First-principles data

Calculations on vacancy-mediated migration of Pt in TiSi (Pnma) (on Si's site, paired with a vacancy of Si, axes b < c < a) with optB86b-vdW on r2SCAN geometries (remark: not checked against measurements) yield an impurity–vacancy binding energy (positive if attractive) of 0.26 eV.
With RPBE on r2SCAN geometries, we obtain for vacancy-mediated migration of Bi in Ti2AlN (P6_3/mmc) (on Al's site, paired with a vacancy of Al) (remark: not checked against measurements) an impurity–vacancy binding energy (positive if attractive) of 0.48 eV.
With PBEsol on r2SCAN geometries, we obtain for Co migration by the vacancy mechanism in RuSi (Pm-3m) (on Ru's site, paired with a vacancy of Ru) (remark: not checked against measurements) an impurity–vacancy binding energy (positive if attractive) of 0.23 eV.
Calculations on vacancy-mediated migration of Na in MoP (P-6m2) (on Mo's site, paired with a vacancy of Mo) with optB86b-vdW on r2SCAN geometries (remark: not checked against measurements; a structure wasn't relaxed in its final electronic state) yield an impurity–vacancy binding energy (positive if attractive) of 0.20 eV.